Calculated properties

When a free-standing 2D crystal of As (arsenic) (space group Cmce) (thickness of 3 layers) is calculated with LDA, the DOS within ~0.2 eV of EF is 0.102 states/eV per atom.
When a (10-10)-oriented surface of InBi (indium monobismuthide) (space group P6_3/mmc) (10.8 Å thick film) is calculated with PBEsol, the DOS within ~0.2 eV of EF is 0.616 states/eV per atom.
When a (11-20)-oriented surface of TaP (tantalum monophosphide) (space group P-6m2) (9.9 Å thick film) is calculated with PBEsol, the DOS within ~0.2 eV of EF is 0.481 states/eV per atom.
When a slab model of the (010) surface of SnGeO4 (thickness ≈ 7 Å, indices referred to the ordered cell, S substituted for the outermost O) is calculated with PBEsol, the DOS within ~0.2 eV of EF is 0.067 states/eV per atom.
We ran PBEsol on RuNbO4 (space group Cmmm) and found that its DOS within ~0.2 eV of EF is 0.694 states/eV per atom.
When the (100) surface of CoNiCu (space group Imm2) (4.9 Å film) is calculated with PBEsol, the DOS within ~0.2 eV of EF is 1.334 states/eV per atom, the spin polarisation of the electronic states near the Fermi level is -73.59 % and the highest spin moment of any atom is 1.861 Bohr magnetons.
When a (110)-oriented surface of full-Heusler Co2FeAl (4.0 Å thick film) is calculated with PBE, the DOS within ~0.2 eV of EF is 0.979 states/eV per atom, the spin polarisation of the electronic states near the Fermi level is -45.48 % and the highest spin moment of any atom is 2.558 Bohr magnetons.
We ran PBEsol on a (110)-oriented surface of L10 NiZn (3.8 Å thick film) and found that its DOS within ~0.2 eV of EF is 0.534 states/eV per atom.
When a slab model of the (110) surface of AuInSn2 (thickness ≈ 7 Å, indices referred to the ordered cell, Pd substituted for the outermost In) is calculated with WC (remark: doubtful), the DOS within ~0.2 eV of EF is 0.515 states/eV per atom.
We ran PBE on the (001) surface of Hf2ZrC3 (space group Immm) (19.5 Å film) and found that its DOS within ~0.2 eV of EF is 0.281 states/eV per atom.
When bct indium metal is calculated with WC, the DOS within ~0.2 eV of EF is 0.451 states/eV per atom and the average Fermi velocity is 14.73 10⁵ m/s.
When GaBSb2 (space group P3m1) is calculated with PBE, the DOS within ~0.2 eV of EF is 0.092 states/eV per atom.
We ran PBEsol on the (001) surface of IrGe (space group Pnma) (12.5 Å film) (remark: doubtful: the average over energy may be far from the value at the Fermi level itself, and can even change the other way) and found that its DOS within ~0.2 eV of EF is 0.414 states/eV per atom.
We ran r2SCAN on a (110)-oriented surface of LiPd2Sn (space group Fm-3m) (6.7 Å thick film) (remark: doubtful) and found that its DOS within ~0.2 eV of EF is 0.460 states/eV per atom.
When a (0001)-oriented surface of C40 tantalum disilicide (13.2 Å thick film) is calculated with PBEsol, the DOS within ~0.2 eV of EF is 0.655 states/eV per atom.
We ran PBE on a (100)-oriented surface of NbSiAs (space group P4/nmm) (10.4 Å thick film) and found that its DOS within ~0.2 eV of EF is 0.415 states/eV per atom.